Calculated properties

When a freestanding (-111)-oriented monoclinic Hf0.5Zr0.5O2 (P21/c) thin film with a thickness of 5 cation layers (Hf and Zr planes interleaved one by one, at the film's relaxed in-plane lattice constants, as-cut reference areas, both faces bare) is calculated with r2SCAN+rVV10 (remark: not checked against measurements), the effective coordination number in cation layer 1 from the surface, averaged over both faces is 5.9, the effective coordination number in cation layer 2 from the surface, averaged over both faces is 6.8 and the effective coordination number in cation layer 3 from the surface, averaged over both faces is 6.8.
We ran optB88-vdW//rev-vdW-DF2 on CH3CH* → CH3C* + H* on the N-terminated ε-TaN(10-11) surface (remark: not checked against measurements) and found that its energy change of the surface reaction, each species adsorbed on its own is -0.72 eV.
We ran ωB97M-V//r2SCAN+rVV10 on ZnMe2 adsorbed on hydroxylated bixbyite In2O3(111), with 3.4 bridging OH per nm² (undissociated, 0.56 molecules/nm²) (remark: not checked against measurements; at best metastable, as a reacted form is lower in r2SCAN+rVV10) and found that its adsorption energy (negative if bound) is -1.02 eV.
We ran rev-vdW-DF2//r2SCAN+rVV10 on the reaction O-H* + HfCp(NMe2)3 → O-Hf(C5H5)(NMe2)2* + HNMe2 (HfCp(NMe2)3 = (cyclopentadienyl)tris(dimethylamido)hafnium) on a-HfO2 with an OH site density of 6.7 sites/nm² (A = 1.19 nm² per cell) (remark: r2SCAN+rVV10 missed its lab check on barriers; a lower path may exist; one patch of a glass that a learned potential made) and found that its ΔE‡ relative to the separated reactants is -1.40 eV.